At the optB88-vdW level, ScAsO4 in I41/a shows a mean atomic volume of 10.6 Å³ per atom.
According to rev-vdW-DF2, CS2 in Cmce (at 3 GPa) has a mean atomic volume of 20.1 Å³ per atom.
According to MACE-MPA-0 (machine-learned potential), MgSn$_{3}$S$_{2}$Se$_{2}$ in R3m, rhombohedral has a mean atomic volume of 24.8 Å³ per atom.
According to DFT-PBEsol, TiPt$_{2}$Ni intermetallic in P4/mmm, tetragonal has a mean atomic volume of 13.7 Å³ per atom.